{"formula": "MgTi2Mo", "sg": "P4/mmm", "xc": "HSE06 hybrid DFT", "DOS near EF (about ±0.2 eV) [states/eV per atom]": 0.567, "average vF [10⁵ m/s]": 3.449}